## orthorhombic Pt2ZrGa (space group Cmcm, No. 63), dilute Al impurity
DFT (r2SCAN) results
remark: it replaces Ga
heat of solution at saturation: 0.27 eV
change of volume: -0.5 Å³ per solute atom